Simulation summary

PBE predicts that HfTi3Si2Ge2 (Pm) (-1.2% uniaxial strain along [100]) has a lattice constant a of 5.084 Å, a lattice constant b of 3.746 Å, a lattice constant c of 6.749 Å, a density of 6.764 g/cm³, a mean distance to the nearest neighbour of 2.552 Å and a shortest distance from Ti to its first shell of neighbours of 2.563 Å.